Simulation summary

At the GGA-PBEsol level, Sr2AsI [R-3m] shows a ΔHf of -1.5 eV atom⁻¹.